Within HSE06, rhombohedral I3Sb (R-3, rhombohedral) is found to have a calculated minimum direct band gap of 2.61 eV. In the lab, it shows a band gap of 2.3 eV.
Within r2SCAN, AsLiO6Te (R3, rhombohedral) is found to have a density of 5.68 g/cm3, a formation energy ΔEcp relative to the most competing phases of 109 meV per atom and a cohesive energy Ec of 3.91 eV per atom.